Relaxed structures from a DFT study of these cases:
- C on O's site with added H near the interface of amorphous SiO2 on amorphous InGaZnO4 (model 2)
- C on O's site near the interface of amorphous SiO2 on amorphous InGaZnO4 (model 2)

They can include metastable forms and reference structures, such as a clean host or a free molecule. Learned potentials proposed many of the starting structures, and made any amorphous part.

A periodic cell (CGa20In20O149Si35Zn20, charge +1, net moment 3 μB), relaxed in r2SCAN:
245
Lattice="11 0 0 0 11 0 0 0 26.7144" pbc="T T T"
In 8.361 5.698 0.07
O 3.495 9.047 0.116
In 10.943 9.038 0.055
Zn 8.977 1.178 0.235
O 6.914 1.42 0.235
Zn 10.761 3.531 0.56
O 7.219 3.905 0.597
O 6.713 6.856 0.734
Zn 5.769 0.052 0.802
O 6.722 9.421 0.851
Ga 2.497 10.506 1.043
O 9.685 10.58 1.106
Zn 2.613 7.567 1.208
O 9.695 7.848 1.289
Zn 2.358 2.592 1.619
O 4.164 0.054 1.736
O 9.572 2.445 1.716
O 3.936 6.284 1.673
O 1.391 9.193 1.8
O 1.025 4.077 1.982
O 1.663 0.881 2.116
O 9.056 5.356 2.106
In 8.405 9.248 2.209
Zn 10.688 0.856 2.33
Zn 10.66 6.566 2.317
In 5.711 6.663 2.575
In 7.992 3.435 2.674
O 3.561 3.406 2.815
O 1.43 6.834 2.913
In 2.828 5.298 3.178
Ga 4.431 10.196 3.367
O 7.433 7.742 3.459
O 8.929 0.229 3.577
Ga 1.538 8.566 3.635
O 6.242 10.27 3.641
O 6.773 5.093 3.658
O 3.441 8.721 3.685
In 0.128 3.668 3.816
Ga 8.495 6.064 3.854
Zn 4.563 2.502 4.049
Zn 1.906 0.822 4.226
C 8.287 1.224 4.191
O 0.203 1.669 4.211
Ga 6.384 0.961 4.441
O 9.223 4.18 4.448
O 4.433 6.288 4.402
O 10.04 6.871 4.441
O 3.828 0.583 4.486
O 0.877 10.023 4.627
O 1.586 4.68 5.078
Zn 6.874 8.801 5.114
Zn 10.213 0.056 5.194
Ga 5.721 5.199 5.335
O 8.777 1.526 5.402
Ga 3.698 7.742 5.45
O 1.767 7.804 5.544
O 4.525 3.704 5.607
O 5.005 9.088 5.923
In 0.203 6.374 6.15
O 6.639 6.801 6.102
O 8.346 9.717 6.088
Ga 2.734 3.675 6.206
O 6.122 1.005 6.321
O 2.403 1.819 6.317
O 7.032 4.266 6.397
In 9.097 3.412 6.468
Ga 1.081 9.465 6.502
In 4.169 0.126 6.582
O 0.005 0.009 6.965
O 3.98 6.704 7.017
O 9.513 5.41 7.152
Zn 7.817 0.368 7.301
Zn 6.178 2.785 7.335
Ga 7.698 5.878 7.328
O 2.663 9.857 7.319
O 10.954 3.1 7.425
Ga 0.905 1.523 7.451
Zn 5.548 7.817 7.471
O 10.835 8.344 7.451
Ga 9.023 8.875 7.588
O 8.102 2.244 8.03
O 2.804 4.156 7.961
O 1.074 6.129 8.189
Ga 2.985 6.024 8.388
O 8.143 7.465 8.373
O 4.406 0.636 8.622
Zn 0.18 4.482 8.828
O 8.354 10.155 8.793
Zn 3.36 2.53 8.904
O 5.421 3.07 9.047
O 7.197 5.239 9.048
O 5.411 8.783 9.042
O 1.689 1.45 9.106
Ga 0.656 7.824 9.247
In 3.532 9.723 9.237
O 2.576 7.747 9.567
Ga 8.61 2.675 9.777
O 4.2 5.795 9.813
Ga 8.719 6.155 9.807
Ga 5.665 4.67 9.942
O 0.511 9.577 10.045
Zn 9.826 10.555 10.039
O 9.981 1.493 10.101
O 9.487 4.358 10.144
O 10.314 7.063 10.224
In 7.014 8.915 10.324
In 5.254 1.335 10.493
Ga 0.694 1.979 10.535
O 1.03 3.827 10.784
O 3.679 2.656 10.87
O 7.37 2.133 11.068
O 3.489 10.624 11.106
Ga 3.711 7.087 11.158
O 7.88 7.09 11.181
O 6.093 10.608 11.327
O 8.73 9.72 11.524
Ga 2.721 3.933 11.668
O 5.916 4.734 11.762
In 1.559 10.116 11.773
Zn 10.543 4.653 11.932
O 5.318 7.876 11.869
O 0.885 1.103 12.115
O 2.989 5.692 12.243
In 9.654 7.929 12.257
O 2.716 8.274 12.295
In 7.635 0.378 12.449
Zn 6.958 3.379 12.654
O 10.792 6.293 12.834
In 6.691 6.405 12.791
In 4.396 9.643 12.795
Zn 1.464 7.055 13.194
O 0.304 9.051 13.321
O 2.546 3.436 13.429
O 6.186 1.834 13.457
O 8.097 4.738 13.515
O 10.342 3.462 13.611
O 8.996 0.746 13.847
O 8.165 7.579 13.836
O 2.43 10.496 13.821
In 0.942 2.092 13.918
O 5.623 10.482 14.202
In 3.451 5.075 14.283
O 5.267 6.222 14.412
Si 1.129 9.853 14.51
Si 9.181 4.109 14.578
Si 5.62 1.007 14.749
O 0.161 0.073 15.012
O 2.162 6.509 15.095
Si 9.516 -0.001 15.15
O 4.157 1.55 15.205
O 8.946 9.515 15.327
O 8.301 3.049 15.436
Si 8.161 8.118 15.362
O 4.019 8.244 15.614
O 9.86 5.039 15.74
Si 5.291 7.241 15.711
O 1.646 2.477 15.752
O 6.594 8.15 15.798
O 1.427 8.918 15.783
O 6.594 1.185 16.043
Si 3.176 2.409 16.142
Si 2.518 7.771 16.073
O 3.889 3.981 16.16
O 9.182 0.804 16.5
Si 7.983 1.882 16.501
O 8.871 7.256 16.508
O 5.082 6.229 16.959
Si 9.406 5.852 17.073
Si 4.65 4.751 17.436
O 3.191 1.926 17.67
O 2.56 7.521 17.652
O 5.922 3.911 17.88
O 8.246 5.084 17.899
O 7.976 2.442 18.013
O 10.574 6.182 18.143
O 0.756 0.761 18.391
Si 7.409 3.856 18.525
O 3.618 4.829 18.648
Si 2.023 1.755 18.772
O 1.392 3.172 19.227
Si 2.579 7.909 19.224
O 9.867 9.757 19.238
Si 10.85 0.04 19.543
O 2.993 9.444 19.5
Si 10.851 6.54 19.707
O 1.129 7.517 19.798
O 2.882 1.077 19.972
O 3.649 7.025 20.033
O 7.389 3.899 20.135
Si 3.775 5.429 20.154
O 9.905 1.121 20.322
O 9.675 7.412 20.425
O 0.098 5.127 20.482
Si 2.541 10.608 20.543
Si 1.234 3.974 20.625
Si 9.276 8.976 20.579
O 0.942 10.508 20.63
O 5.223 5.178 20.744
O 7.679 9.033 20.927
O 2.621 4.721 21.023
Si 6.501 4.453 21.373
O 0.952 2.844 21.749
Si 9.365 0.579 21.76
O 9.791 9.967 21.819
O 7.743 0.527 21.86
O 3.152 10.515 22.011
O 7.31 5.532 22.235
Si 7.208 10.001 22.171
O 5.954 3.238 22.287
O 5.614 9.882 22.253
O 9.999 1.509 22.917
Si 4.398 10.621 23.005
Si 0.425 2.251 23.141
O 4.897 1.103 23.397
O 9.57 4.954 23.377
O 8.846 7.395 23.38
Si 8.238 5.887 23.504
Si 5.343 2.627 23.628
O 7.778 9.704 23.673
O 1.35 1.2 23.986
O 3.981 3.38 24.163
O 0.446 3.464 24.201
O 0.887 6.004 24.252
Si 8.834 8.681 24.364
O 3.926 9.921 24.377
Si 10.74 4.876 24.459
O 6.463 2.789 24.808
O 3.14 7.365 24.76
O 7.521 5.63 24.905
O 10.238 9.26 24.854
Si 3.967 8.637 25.34
Si 2.001 6.377 25.362
O 5.528 8.214 25.431
Si 1.172 1.258 25.604
Si 3.445 3.535 25.675
O 8.129 8.175 25.766
O 2.717 4.963 25.876
O 10.206 4.896 26.017
O 10.757 1.807 26.176
O 2.355 2.359 26.195
O 1.481 10.798 26.228
Si 6.326 2.888 26.423
Si 6.703 8.173 26.502
O 1.253 7.148 26.575
O 4.716 3.186 26.671

A periodic cell (CGa20In20O149Si35Zn20, charge +1, net moment 3 μB), relaxed in r2SCAN:
245
Lattice="11 0 0 0 11 0 0 0 26.7144" pbc="T T T"
O 1.388 6.964 0.017
Zn 8.998 0.932 0.147
In 0.054 8.99 0.111
O 6.966 1.199 0.169
O 3.617 9.046 0.203
O 7.375 3.69 0.341
Zn 10.655 3.325 0.418
O 6.647 6.718 0.65
O 6.926 9.274 0.998
Zn 5.894 10.867 0.966
O 9.785 10.435 1.051
Ga 2.586 10.531 1.135
Zn 2.788 7.603 1.339
O 9.922 7.683 1.38
O 9.565 2.203 1.629
Zn 2.196 2.658 1.646
Zn 0.16 6.181 1.552
O 4.266 0.045 1.843
O 0.776 4.201 1.814
O 3.959 6.149 1.751
O 1.481 9.166 1.804
O 8.929 5.244 1.963
O 1.655 0.877 2.118
Zn 10.636 0.672 2.405
In 8.667 9.085 2.361
In 8.107 3.311 2.457
In 5.747 6.595 2.561
O 1.471 6.803 2.942
O 2.995 3.293 3.249
C 6.121 3.452 3.312
In 2.881 5.348 3.39
O 7.486 7.411 3.454
Ga 4.54 10.285 3.534
O 6.212 4.711 3.614
Ga 8.918 6.096 3.647
O 8.971 10.713 3.649
Ga 1.497 8.557 3.651
O 3.455 8.807 3.71
In 0.191 3.731 3.803
O 6.35 10.163 3.794
O 0.159 1.734 4.121
Zn 4.556 2.516 4.157
Zn 1.935 0.92 4.261
O 9.19 4.227 4.324
O 3.888 0.698 4.549
O 4.45 6.385 4.46
O 10.096 7.093 4.549
O 0.929 10.084 4.605
Ga 7.51 0.135 4.926
Zn 10.218 0.291 5.106
Zn 6.782 8.457 5.076
O 1.435 4.782 5.21
Ga 3.649 7.833 5.453
O 1.772 7.837 5.584
O 8.672 1.398 5.732
O 4.309 3.745 5.75
Ga 5.316 5.343 5.822
O 4.955 9.06 5.993
O 8.055 9.594 6.053
In 0.155 6.428 6.199
O 6.539 6.842 6.239
O 6.223 0.946 6.333
O 2.226 1.826 6.278
Ga 2.521 3.656 6.286
In 9.008 3.386 6.389
O 6.862 4.344 6.422
Ga 1.05 9.538 6.46
In 4.3 0.111 6.58
O 10.915 0.008 6.931
O 4.022 6.529 6.984
O 9.452 5.375 7.07
Zn 6.129 2.752 7.297
Ga 7.686 5.872 7.342
O 2.646 9.94 7.28
O 10.866 3.089 7.433
O 10.791 8.402 7.425
Zn 7.939 0.643 7.541
Ga 0.804 1.504 7.476
Ga 8.967 8.942 7.525
Zn 5.498 7.868 7.567
O 2.595 4.149 8.061
O 8.032 2.492 8.159
O 1.014 6.183 8.206
Ga 2.927 6.024 8.409
O 8.169 7.5 8.36
O 4.367 0.694 8.619
Zn 0.235 4.448 8.801
O 8.38 10.22 8.763
Zn 3.31 2.525 8.913
O 5.353 3.123 9.02
O 1.628 1.44 9.117
O 7.184 5.314 9.091
O 5.335 8.843 9.107
Ga 0.624 7.891 9.221
In 3.43 9.81 9.222
O 2.561 7.776 9.502
O 4.186 5.828 9.797
Ga 8.723 6.242 9.814
Ga 8.605 2.818 9.865
Ga 5.654 4.696 9.939
O 0.543 9.659 10.003
Zn 9.831 10.593 10.041
O 9.927 1.552 10.144
O 9.5 4.468 10.186
O 10.3 7.178 10.254
In 6.975 8.956 10.353
In 5.251 1.386 10.476
Ga 0.659 1.999 10.554
O 1.013 3.843 10.795
O 3.647 2.658 10.881
O 7.342 2.21 11.106
Ga 3.707 7.121 11.132
O 3.467 10.665 11.107
O 7.861 7.147 11.195
O 6.086 10.667 11.33
O 8.717 9.767 11.509
Ga 2.705 3.951 11.665
O 5.873 4.767 11.771
In 1.542 10.148 11.777
Zn 10.539 4.702 11.94
O 5.304 7.907 11.877
O 0.861 1.124 12.134
O 2.982 5.715 12.225
O 2.692 8.296 12.245
In 9.636 7.976 12.274
In 7.644 0.443 12.434
Zn 6.89 3.417 12.699
In 6.677 6.433 12.793
In 4.377 9.676 12.78
O 10.767 6.329 12.853
Zn 1.462 7.059 13.147
O 0.296 9.082 13.311
O 2.523 3.458 13.43
O 6.175 1.838 13.481
O 8.057 4.763 13.538
O 10.313 3.488 13.602
O 9.014 0.734 13.839
O 8.149 7.599 13.846
O 2.44 10.487 13.823
In 0.91 2.126 13.926
O 5.59 10.479 14.213
In 3.455 5.085 14.266
O 5.264 6.23 14.422
Si 1.133 9.858 14.509
Si 9.151 4.117 14.578
Si 5.603 0.999 14.761
O 0.172 0.077 15.019
O 2.151 6.515 15.041
Si 9.528 10.99 15.145
O 4.149 1.563 15.219
O 8.958 9.508 15.338
O 8.28 3.03 15.409
Si 8.155 8.121 15.377
O 4.008 8.237 15.634
Si 5.285 7.242 15.727
O 1.625 2.47 15.761
O 9.834 5.024 15.754
O 6.59 8.152 15.823
O 1.418 8.911 15.778
O 6.593 1.154 16.047
Si 2.5 7.751 16.047
Si 3.153 2.41 16.152
O 3.841 3.994 16.165
O 9.191 0.799 16.489
Si 7.983 1.861 16.48
O 8.868 7.253 16.518
O 5.076 6.224 16.971
Si 9.385 5.843 17.085
Si 4.646 4.737 17.424
O 2.512 7.424 17.613
O 3.181 1.911 17.677
O 5.923 3.866 17.785
O 8.214 5.083 17.904
O 7.996 2.426 17.986
O 10.55 6.149 18.164
O 0.755 0.753 18.436
Si 7.388 3.824 18.478
O 3.671 4.788 18.683
Si 2.043 1.726 18.805
Si 2.564 7.867 19.168
O 1.438 3.148 19.274
O 9.873 9.737 19.291
O 2.955 9.418 19.367
Si 10.862 0.017 19.588
Si 10.857 6.506 19.721
O 1.135 7.482 19.791
O 2.913 1.019 19.985
O 3.659 7.027 19.992
O 7.316 3.812 20.08
Si 3.808 5.439 20.168
O 9.927 1.09 20.393
O 0.124 5.098 20.5
O 9.701 7.381 20.464
Si 2.568 10.526 20.495
Si 9.315 8.945 20.639
O 0.972 10.466 20.648
Si 1.276 3.964 20.659
O 5.255 5.242 20.788
O 2.655 4.735 21.047
O 7.729 8.996 21.028
Si 6.515 4.424 21.34
Si 9.418 0.539 21.84
O 1.007 2.842 21.795
O 9.852 9.93 21.878
O 3.235 10.271 21.917
O 7.798 0.476 21.99
O 7.475 5.447 22.106
O 5.933 3.24 22.268
Si 7.287 9.939 22.301
O 5.703 9.763 22.415
O 10.08 1.472 22.979
Si 4.399 10.504 22.985
O 4.792 1.048 23.2
Si 0.507 2.22 23.183
O 9.726 4.954 23.348
Si 8.338 5.814 23.41
O 8.9 7.342 23.361
Si 5.316 2.519 23.548
O 7.902 9.649 23.792
O 1.459 1.16 23.989
O 3.996 3.275 24.175
O 0.531 3.426 24.258
O 1.042 5.958 24.343
Si 8.934 8.564 24.418
O 3.889 9.879 24.386
Si 10.853 4.862 24.473
O 6.458 2.521 24.708
O 7.529 5.497 24.743
O 3.279 7.31 24.927
O 10.359 9.085 24.901
Si 4.062 8.653 25.414
Si 2.161 6.272 25.47
O 5.659 8.373 25.477
Si 1.251 1.162 25.608
Si 3.526 3.408 25.707
O 8.228 7.987 25.809
O 2.871 4.864 25.947
O 10.249 4.887 26.011
O 10.78 1.652 26.089
O 2.374 2.307 26.245
Si 6.393 2.65 26.319
O 1.606 10.727 26.251
In 8.286 5.573 26.635
Si 6.804 8.121 26.563
O 4.809 3.011 26.659

A periodic cell (CGa20In20O149Si35Zn20, charge +1, net moment 3 μB), relaxed in r2SCAN:
245
Lattice="11 0 0 0 11 0 0 0 26.7144" pbc="T T T"
O 1.179 6.996 0.033
Zn 8.843 1.05 0.094
O 6.841 1.349 0.087
O 3.566 9.022 0.238
In 10.959 9.075 0.205
Zn 10.576 3.274 0.3
O 7.203 3.867 0.499
Zn 5.66 0.057 0.728
O 6.664 6.812 0.726
O 6.699 9.448 0.834
O 9.565 10.504 0.945
Ga 2.485 10.494 1.089
Zn 0.319 5.88 1.396
O 9.417 2.322 1.541
Zn 2.172 2.591 1.572
O 4.121 0.15 1.743
O 0.721 4 1.703
Zn 2.905 7.728 1.68
O 9.179 5.529 1.848
O 3.947 6.096 1.842
O 1.383 9.143 1.795
O 1.482 0.842 2.008
O 9.964 8.154 2.16
Zn 10.421 0.826 2.408
In 8.221 9.537 2.355
In 8.26 3.66 2.623
In 5.851 6.313 2.64
O 5.514 2.46 2.884
O 1.379 6.695 2.881
Ga 9.106 6.804 3.235
O 2.675 3.313 3.289
O 7.464 7.712 3.407
Ga 0.515 8.308 3.426
O 3.711 8.731 3.391
Ga 4.592 10.323 3.379
O 8.897 0.062 3.548
C 6.639 2.462 3.482
In 2.892 5.376 3.515
O 6.403 10.352 3.7
In 0.42 3.547 3.814
Zn 1.76 0.472 3.995
O 0.195 1.57 4.228
Zn 4.117 2.453 4.282
O 9.483 4.125 4.308
O 3.669 0.533 4.466
Ga 7.333 0.861 4.519
O 4.504 6.371 4.497
O 0.702 9.823 4.53
O 10.28 7.231 4.575
Ga 3.663 7.989 5.141
Zn 6.883 8.714 5.145
Zn 10.028 0.106 5.184
O 1.459 4.784 5.284
O 4.23 3.846 5.637
O 8.651 1.47 5.722
O 1.913 7.777 5.686
Ga 5.284 5.414 5.947
O 4.941 9.136 5.885
O 8.328 9.667 6.053
O 6.134 1.069 6.214
In 0.242 6.391 6.246
O 6.615 6.968 6.203
In 9.167 3.385 6.364
Ga 2.53 3.698 6.407
O 6.839 4.42 6.364
Ga 1.115 9.431 6.408
In 4.223 0.208 6.542
O 2.473 1.848 6.48
O 0.023 10.961 6.874
O 9.487 5.381 6.993
O 4.149 6.444 7.092
Zn 7.899 0.519 7.341
Zn 6.252 2.79 7.286
Ga 7.726 5.925 7.276
O 2.649 9.993 7.284
O 0.027 3.066 7.402
Ga 0.914 1.425 7.466
Zn 5.449 7.924 7.466
O 10.872 8.356 7.454
Ga 9.054 8.916 7.549
O 8.101 2.436 8.1
O 2.636 4.154 8.177
O 1.066 6.147 8.249
O 8.272 7.471 8.373
Ga 2.99 6.045 8.465
O 4.454 0.668 8.62
O 8.373 10.209 8.75
Zn 3.356 2.458 8.911
Zn 0.417 4.365 8.851
O 5.403 3.136 8.983
O 7.237 5.296 9.03
O 1.668 1.38 9.149
O 5.381 8.828 9.06
Ga 0.66 7.863 9.241
In 3.496 9.801 9.2
O 2.601 7.776 9.517
Ga 8.642 2.776 9.813
Ga 8.771 6.194 9.798
Ga 5.712 4.709 9.907
O 4.215 5.807 9.87
O 0.517 9.618 10.027
Zn 9.822 10.586 10.03
O 9.967 1.528 10.125
O 9.54 4.42 10.175
O 10.357 7.112 10.28
In 7.024 8.943 10.295
In 5.359 1.407 10.432
Ga 0.691 1.949 10.568
O 1.062 3.794 10.815
O 3.72 2.618 10.878
O 7.39 2.175 11.084
O 3.464 10.606 11.097
Ga 3.733 7.097 11.18
O 7.887 7.122 11.163
O 6.101 10.647 11.291
O 8.729 9.74 11.504
Ga 2.773 3.906 11.667
O 5.952 4.747 11.738
In 1.553 10.101 11.769
Zn 10.565 4.677 11.932
O 5.329 7.899 11.882
O 0.872 1.08 12.147
O 2.997 5.674 12.25
In 9.662 7.944 12.253
O 2.704 8.252 12.283
In 7.632 0.386 12.448
Zn 6.958 3.4 12.676
In 6.706 6.421 12.772
In 4.395 9.666 12.765
O 10.778 6.293 12.878
Zn 1.469 7.024 13.181
O 0.304 9.058 13.308
O 2.576 3.406 13.43
O 6.194 1.849 13.47
O 8.1 4.75 13.539
O 10.351 3.466 13.613
O 9.004 0.709 13.846
O 8.169 7.591 13.827
O 2.455 10.466 13.82
In 0.944 2.098 13.925
O 5.645 10.482 14.167
In 3.464 5.057 14.278
O 5.277 6.213 14.397
Si 1.144 9.839 14.5
Si 9.188 4.105 14.583
Si 5.63 0.995 14.743
O 0.182 0.06 15.011
O 2.17 6.482 15.091
Si 9.539 10.971 15.146
O 4.167 1.516 15.223
O 8.31 3.024 15.419
Si 8.163 8.106 15.36
O 8.98 9.485 15.35
O 4.021 8.226 15.614
Si 5.297 7.229 15.696
O 1.65 2.453 15.762
O 9.864 5.01 15.77
O 6.593 8.15 15.786
O 1.425 8.892 15.768
O 6.613 1.146 16.034
Si 3.179 2.379 16.15
Si 2.519 7.749 16.059
O 3.886 3.954 16.153
O 9.207 0.783 16.492
Si 8.001 1.85 16.478
O 8.84 7.22 16.508
O 5.098 6.207 16.941
Si 9.387 5.829 17.089
Si 4.653 4.732 17.415
O 2.549 7.5 17.641
O 3.189 1.889 17.68
O 5.913 3.87 17.852
O 8.232 5.052 17.917
O 7.985 2.404 17.99
O 10.537 6.183 18.172
O 0.757 0.731 18.452
Si 7.397 3.804 18.5
O 3.615 4.828 18.623
Si 2.037 1.725 18.798
O 1.412 3.152 19.236
Si 2.566 7.906 19.205
O 9.877 9.73 19.332
O 2.975 9.444 19.472
Si 10.862 0.016 19.614
Si 10.85 6.534 19.727
O 1.119 7.524 19.791
O 2.9 1.059 20.006
O 3.636 7.028 20.021
O 7.351 3.784 20.108
Si 3.784 5.435 20.122
O 9.905 1.09 20.391
O 0.129 5.12 20.489
O 9.694 7.387 20.503
Si 1.264 3.967 20.624
Si 2.568 10.58 20.563
O 5.251 5.207 20.674
Si 9.303 8.95 20.681
O 0.969 10.503 20.7
O 2.655 4.71 21.015
O 7.716 9 21.082
Si 6.489 4.428 21.313
Si 9.396 0.557 21.843
O 0.979 2.848 21.757
O 9.836 9.948 21.913
O 7.779 0.49 22.012
O 3.233 10.409 22.002
O 7.389 5.514 22.073
O 5.874 3.279 22.269
Si 7.271 9.96 22.343
O 5.684 9.818 22.467
O 10.045 1.509 22.97
Si 4.405 10.579 23.075
Si 0.476 2.249 23.151
O 9.61 4.946 23.31
O 4.846 1.101 23.376
Si 8.252 5.852 23.381
O 8.859 7.364 23.399
Si 5.271 2.635 23.599
O 7.883 9.673 23.843
O 1.433 1.189 23.947
O 3.9 3.357 24.16
O 0.487 3.472 24.209
O 0.896 6.023 24.318
Si 10.755 4.882 24.419
Si 8.898 8.573 24.471
O 3.89 9.918 24.461
O 7.413 5.562 24.703
O 6.391 2.814 24.764
O 3.091 7.375 24.927
O 10.337 9.029 24.978
O 5.552 8.227 25.443
Si 3.975 8.636 25.439
Si 1.98 6.343 25.482
Si 1.188 1.151 25.558
Si 3.395 3.486 25.683
O 2.687 4.916 25.934
O 8.185 8.023 25.883
O 10.701 1.622 25.993
O 10.136 4.879 25.953
O 2.3 2.312 26.202
O 1.542 10.713 26.192
Si 6.274 2.843 26.383
In 8.184 5.599 26.571
Si 6.698 8.16 26.555
O 4.667 3.139 26.672

A periodic cell (CGa20In20O149Si35Zn20, charge -2), relaxed in r2SCAN:
245
Lattice="11 0 0 0 11 0 0 0 26.7144" pbc="T T T"
In 10.998 8.937 0.037
In 8.408 5.851 0.132
Zn 9.098 1.141 0.2
O 3.505 8.99 0.176
O 7.331 3.955 0.34
Zn 10.841 3.512 0.619
O 6.719 7.047 0.775
O 9.774 10.467 0.932
O 6.808 9.641 0.984
Ga 2.511 10.433 1.075
O 9.76 7.623 1.216
Zn 2.689 7.503 1.298
Zn 6.243 0.562 1.436
O 4.177 0.148 1.706
O 3.993 6.148 1.69
Zn 3.188 1.972 1.766
O 9.702 2.398 1.806
O 1.375 9.144 1.788
O 1.636 0.827 2.116
O 0.811 4.479 2.066
O 8.935 5.248 2.102
In 8.545 9.105 2.228
Zn 10.814 6.329 2.266
Zn 10.615 0.653 2.399
In 7.852 3.375 2.474
In 5.729 6.657 2.626
C 6.496 1.834 2.963
O 1.556 6.881 2.973
O 3.352 3.219 3.125
In 2.772 5.177 3.143
Ga 4.582 10.328 3.418
O 7.514 7.616 3.469
O 9.056 10.673 3.5
Ga 1.633 8.613 3.633
In 0.014 3.513 3.7
O 6.724 5.11 3.728
O 3.539 8.802 3.658
Ga 8.501 5.921 3.839
O 6.34 10.084 3.86
Zn 4.968 2.446 4.021
Ga 7.466 0.656 4.122
Zn 1.912 0.826 4.222
O 0.16 1.592 4.29
O 9.156 4.051 4.431
O 4.388 6.262 4.424
O 10.1 6.69 4.365
O 3.81 0.608 4.493
O 0.91 9.999 4.635
O 1.504 4.597 5.096
Zn 6.85 8.65 5.137
Zn 10.064 0.062 5.166
Ga 5.696 5.161 5.351
Ga 3.693 7.706 5.448
O 8.531 1.255 5.591
O 4.552 3.647 5.604
O 1.782 7.778 5.577
In 0.263 6.265 6.041
O 4.95 8.998 6.034
Ga 2.752 3.582 6.109
O 8.282 9.519 6.131
O 6.611 6.749 6.186
O 2.367 1.767 6.36
In 8.961 3.178 6.352
In 4.204 0.092 6.519
O 6.035 0.989 6.461
O 7.006 4.233 6.457
Ga 1.062 9.452 6.471
O 10.939 10.938 6.954
O 9.529 5.307 7.127
O 3.939 6.637 7.051
Zn 7.725 0.316 7.196
Zn 6.096 2.709 7.315
Ga 7.712 5.785 7.344
O 2.621 9.896 7.32
Ga 0.845 1.46 7.414
O 10.81 2.971 7.399
Zn 5.499 7.746 7.519
O 10.853 8.301 7.479
Ga 9.045 8.819 7.593
O 2.783 4.058 7.897
O 8.034 2.251 8.119
O 1.046 6.071 8.187
Ga 2.939 5.879 8.354
O 8.197 7.395 8.407
Zn 10.882 4.52 8.549
O 4.31 0.612 8.672
O 8.342 10.119 8.791
Zn 3.275 2.443 8.869
O 1.563 1.421 9.123
O 5.378 3.058 9.071
O 7.154 5.251 9.113
O 5.373 8.69 9.124
Ga 0.638 7.783 9.222
In 3.504 9.696 9.195
O 2.539 7.743 9.591
Ga 8.568 2.703 9.781
O 4.098 5.715 9.846
Ga 8.691 6.172 9.836
Ga 5.615 4.647 9.949
Zn 9.836 10.58 9.962
O 9.473 4.381 10.146
O 0.467 9.546 10.064
O 9.886 1.5 10.273
O 10.326 7.036 10.28
In 7.056 8.973 10.256
In 5.239 1.325 10.439
Ga 0.63 1.998 10.559
O 3.623 2.588 10.873
O 1.014 3.785 10.94
O 7.327 2.187 11.104
Ga 3.644 7.08 11.134
O 3.475 10.56 11.106
O 7.861 7.14 11.2
O 6.106 10.621 11.335
O 8.746 9.749 11.517
Ga 2.73 3.896 11.681
O 5.849 4.745 11.797
In 1.543 10.103 11.753
Zn 10.557 4.708 11.894
O 5.241 7.831 11.919
O 0.88 1.082 12.133
In 9.647 7.958 12.243
O 2.933 5.679 12.258
O 2.659 8.255 12.319
In 7.702 0.444 12.364
Zn 6.891 3.39 12.679
In 6.664 6.428 12.774
In 4.391 9.632 12.771
O 10.724 6.298 12.906
Zn 1.426 7.023 13.171
O 0.264 9.072 13.33
O 6.2 1.805 13.49
O 2.638 3.401 13.47
O 8.062 4.74 13.54
O 10.333 3.465 13.629
O 8.138 7.601 13.849
O 2.421 10.493 13.831
O 8.97 0.735 13.872
In 0.96 2.116 13.891
In 3.481 5.095 14.252
O 5.543 10.451 14.252
O 5.292 6.215 14.454
Si 1.116 9.855 14.501
Si 9.164 4.105 14.575
Si 5.612 0.977 14.76
O 0.156 0.068 15.039
O 2.159 6.487 15.092
O 4.171 1.57 15.24
Si 9.516 10.998 15.163
O 8.279 3.051 15.447
Si 8.151 8.125 15.373
O 8.942 9.518 15.376
O 4.013 8.23 15.637
Si 5.295 7.243 15.738
O 1.632 2.468 15.753
O 9.844 5.023 15.758
O 6.593 8.159 15.847
O 1.416 8.904 15.772
O 6.596 1.146 16.061
Si 3.165 2.433 16.134
Si 2.503 7.755 16.052
O 3.864 4.013 16.171
O 9.189 0.813 16.514
Si 7.974 1.871 16.499
O 8.868 7.252 16.515
O 5.095 6.24 16.998
Si 9.387 5.844 17.078
Si 4.638 4.759 17.443
O 2.53 7.487 17.634
O 3.186 1.974 17.675
O 5.901 3.893 17.871
O 8.214 5.086 17.896
O 7.961 2.437 18.013
O 10.544 6.161 18.168
O 0.767 0.796 18.402
Si 7.387 3.849 18.518
O 3.628 4.847 18.674
Si 2.035 1.786 18.787
Si 2.555 7.926 19.188
O 9.879 9.782 19.241
O 1.416 3.199 19.269
O 2.978 9.467 19.412
Si 10.867 0.062 19.552
Si 10.845 6.554 19.72
O 1.105 7.558 19.774
O 2.908 1.086 19.966
O 3.618 7.065 20.028
O 7.37 3.903 20.124
Si 3.801 5.476 20.166
O 9.937 1.155 20.326
O 9.672 7.436 20.43
O 0.144 5.161 20.512
Si 2.571 10.605 20.51
Si 9.288 9.007 20.594
O 0.973 10.518 20.618
Si 1.274 3.997 20.675
O 5.281 5.313 20.714
O 7.698 9.082 20.953
O 2.671 4.744 21.051
Si 6.474 4.452 21.366
O 7.766 0.57 21.829
Si 9.392 0.614 21.769
O 0.992 2.864 21.786
O 9.832 10.006 21.805
O 3.225 10.435 21.942
O 5.759 3.218 22.12
Si 7.254 10.049 22.222
O 7.33 5.406 22.308
O 5.671 9.858 22.35
O 10.035 1.529 22.922
Si 4.395 10.578 23.032
Si 0.46 2.271 23.193
O 8.676 7.489 23.323
O 4.852 1.087 23.353
O 9.655 5.126 23.415
Si 5.277 2.628 23.535
Si 8.245 5.934 23.544
O 7.912 9.852 23.693
O 1.396 1.224 24.008
O 3.939 3.357 24.133
O 0.427 3.498 24.208
O 1.028 5.977 24.288
Si 8.852 8.713 24.386
O 3.831 9.875 24.357
Si 10.798 4.937 24.523
O 6.482 2.895 24.578
O 3.309 7.294 24.839
O 10.353 9.064 24.785
O 7.571 5.738 24.956
Si 2.138 6.321 25.42
Si 4.016 8.655 25.404
O 5.613 8.452 25.481
Si 1.267 1.234 25.654
Si 3.524 3.458 25.699
O 8.146 8.348 25.816
O 2.815 4.893 25.928
O 10.258 4.934 26.059
O 10.864 1.837 26.18
O 2.489 2.268 26.221
Si 6.5 2.873 26.215
O 1.551 10.748 26.205
O 7.153 1.411 26.57
O 4.862 3.077 26.585
O 1.367 7.09 26.608
Si 6.739 8.426 26.619
